Computed values

At the r²SCAN on HSE06 geometries level, a Re dopant on a Si site (ReSi) in α-quartz O2Si (charge -1, spin 2, about C2 symmetry, nucleus: O with 2 Si at 1.62 to 1.63 Å, 4.28 Å from the atom with the most spin, mean of 2 alike) (remark: the ground state is unsure) shows an oxygen-17 quadrupole coupling constant (QCC) of -4.47 MHz and a local spin population from Voronoi analysis of 0.007 electrons.
At the r²SCAN on HSE06 geometries level, In on Hf's site in monoclinic HfO2 (P21/c) (charge +1, spin 1, about C1 symmetry, nucleus: O with 2 Hf at 2.07 to 2.10 Å, 1 O at 2.32 Å and 1 In at 2.50 Å, 2.98 Å from the atom with the most spin) (remark: a lower, rearranged state exists) shows an oxygen-17 quadrupole coupling constant (QCC) of -9.95 MHz and a local spin population from Voronoi analysis of 0.562 electrons.